Computed values

Within r2SCAN+rVV10, Cs$_{2}$Li$_{2}$TiS$_{4}$ (#132) is found to have a m$_{e}$* of 1.70 m0.
AsP$_{3}$O$_{9}$ (#9) was studied in r²SCAN, where its B$_{0}$ equals 34 GPa.
Ca$_{2}$Ga$_{7}$Al (#115) was studied in r²SCAN, where its optical reflectivity R at 450 nm equals 65 %, its optical reflectivity R at 550 nm equals 60 %, its optical reflectivity R at 633 nm equals 59 % and its optical reflectivity R at 650 nm equals 59 %.
Within r2SCAN+U+rVV10, Cs$_{2}$CoBr$_{4}$ (#11) is found to have an electron DOS mass m$_{de}$ of 14 m0, a conduction-band effective DOS at 300 K of 1.3e+21 cm⁻³, a separation between the lowest conduction band and the next one of the same spin of 0.00 eV, a valence-band hole effective mass of 5.9 m0, a valence-band density-of-states effective mass of 7.0 m0 and an effective density of states for holes at T = 300 K of 4.6e+20 cm⁻³.
Sn3As4 (C2/m) was studied in r2SCAN+rVV10, where its average Bader charge of Sn equals 0.74 e and its average Bader charge of As equals -0.55 e.
Pt$_{3}$Bi$_{4}$ (#12) was studied in r2SCAN+rVV10, where its imaginary part of the dielectric constant due to interband transitions at 0.5 eV equals 76, its imaginary part of the dielectric constant due to interband transitions at 0.75 eV equals 71, its imaginary part of the dielectric constant due to interband transitions at 1 eV equals 61, its imaginary part of the dielectric constant due to interband transitions at 1.25 eV equals 43, its imaginary part of the dielectric constant due to interband transitions at 1.5 eV equals 31 and its imaginary part of the dielectric constant due to interband transitions at 2 eV equals 21.
Ba2BiIrO6 (Fm-3m) was studied in r²SCAN, where its average Bader charge of Ba equals 1.60 e, its average Bader charge of Bi equals 2.01 e, its average Bader charge of Ir equals 2.02 e and its average Bader charge of O equals -1.20 e.
LiBrO$_{4}$·H$_{2}$O (#15) was studied in r2SCAN shifted to the HSE06 gap, where its static refractive index n(0) equals 1.66, its ε$_{inf}$ equals 2.76, its refractive index n (λ = 589 nm) equals 1.68, its birefringence Δn at long wavelengths equals 0.021, its 589 nm birefringence equals 0.020 and its Abbe number (ν$_{d}$) equals 50.
Within r²SCAN, Eu$_{3}$Cu$_{8}$Sn$_{4}$ (#186) is found to have a size of the spin moment per europium atom with spin-orbit interaction included of 6.76 Bohr magnetons.
Within r2SCAN+rVV10, SbICl$_{6}$ (#2) is found to have an average Bader volume per Sb atom of 12.6 Å3, an average Bader volume per I atom of 40.2 Å3 and an average Bader volume per Cl atom of 30.5 Å3.
Within r²SCAN, RbNa$_{2}$H$_{3}$ (#71) is found to have a first-neighbor distance r(Na–H) of 2.26 Å and a first-neighbor distance r(Rb–H) of 3.07 Å.
Sr$_{3}$CaTc$_{2}$N$_{6}$ (#164) was studied in r²SCAN, where its hole effective mass m$_{h}$* in the (001) plane equals 2.1 m0 and its m*$_{h}$,∥c equals 5.9 m0.